Formula; Space group; System; lab value; Theory; Result
SrZn; Cmcm; -; -; r2SCAN meta-GGA; "D_calc 4.06 g/cm3; energy relative to competing phases -7 meV/atom; cohesive energy (E_coh) 1.83 eV/atom; density of states at the Fermi energy 0.81 per eV per atom"
aurostibite (gold diantimonide); -; -; formation enthalpy = -19.5 kJ/mol (298 K); r2SCAN meta-GGA; formation energy -0.06 eV/atom
orthorhombic W3B; Cmcm; (131) facet; -; r2SCAN meta-GGA; work function 4.52 eV
tetragonal ordered Mg0.2Hg0.8Te; I-4m2; temperature: 300; -; Boltzmann equation in the hybrid HSE06; mean relative phonon linewidth at room temperature (BTE, HSE06) 4.78 %
hexagonal GaSr3; P63/m; -; -; r2SCAN meta-GGA; formation energy -0.24 eV/atom
delta′-dititanium nitride; -; -; -; phonons alone in r²SCAN, at 300 K; "electron mean free path λ (300 K) 5.2 nm; phonon-limited electrical resistivity at room temperature 38.29 μΩ·cm"
SmAuSb2; P4/nmm; (111) surface; -; r2SCAN meta-GGA; work function 4.31 eV
Mg3NiRh2; Cmmm; -; -; GGA-PBEsol; "shear modulus of elasticity 59 GPa; elastic modulus (E) 152 GPa"
smithsonite (zinc(II) carbonate); R-3c; -; -; an optimally tuned hybrid with spin-orbit coupling; calculated bandgap energy 7.32 eV
K6PbSe4; P63mc; -; -; at 0 K, r²SCAN+rVV10; "maximum r_ij^S 1.94 pm/V; clamped Pockels figure of merit n³r maximised over direction 15.4 pm/V; maximum ratio of clamped n³r to the dielectric constant in the field direction 1.86 pm/V"
TlIn5S7; P21/m; -; -; r²SCAN+rVV10; net magnetic moment μ 0.00 μB per atom
orthorhombic Hf3MgN; Cmcm; -; -; r2SCAN meta-GGA; "D_calc 10.73 g/cm3; energy relative to competing phases 99 meV/atom; cohesive energy (E_coh) 5.86 eV/atom; density of states at the Fermi energy 0.52 per eV per atom"
tetragonal TiNiTeO6; P42nm; (100) facet; -; r²SCAN+U; surface formation energy 1.20 J/m²
Cu3Ag; P4/nmm; -; -; r2SCAN meta-GGA; formation energy 0.06 eV/atom
BaBAsO5; P3121; -; -; r²SCAN, for one domain at 0 K; abs(d_33) 0.0 pC/N
Mn3WO6; R-3; -; -; r²SCAN+U; "r2SCAN+U BTE phonon MFP at 50% thermal conductivity accumulation at room temperature 15.9 nm; relative weight of four-phonon processes in the scattering of heat-conducting phonons at room temperature (r2SCAN+U Boltzmann transport) 10.0 %"
orthorhombic Ti2Zn3O7; Cmc21; -; -; r2SCAN meta-GGA; net magnetic moment μ 0.00 μB per atom
rhombohedral Al3RhTb2; R-3m; (01-12) facet; -; r2SCAN meta-GGA; work function 3.50 eV
tetragonal GaIn2P3; I-4m2; (116) facet; -; r2SCAN meta-GGA; E_vac − E_VBM 5.45 eV
rhombohedral CdTiB2O6; R-3; -; -; r2SCAN meta-GGA; calculated Kane energy E_P of the lowest direct interband transition 0.19 eV
PdSeO4; C2/c; -; -; r²SCAN+U; formation energy -0.65 eV/atom
tetragonal BeHgTe2; I-42d; -; -; perturbation theory (r²SCAN); electronic contribution to the dielectric constant as entered in AMSET 9.5
orthorhombic Cd2HgSeS2; Cmc21; -; -; r²SCAN+rVV10; maximum directional lattice thermal conductivity at room temperature from the Boltzmann transport equation with r2SCAN 1.15 W/(m·K)
monoclinic Pd5P; C2/m; -; -; r2SCAN meta-GGA; "D_calc 10.47 g/cm3; energy relative to competing phases 26 meV/atom; cohesive energy (E_coh) 4.33 eV/atom; density of states at the Fermi energy 0.46 per eV per atom"